First-principles data

crystal, system, theory, largest angle subtended at Mo by C and O [deg]
gaseous Mo(CO)5(thf)⁺, "doublet, cation of: pentacarbonyl(tetrahydrofuran)molybdenum", ωB97X-D3(BJ), 180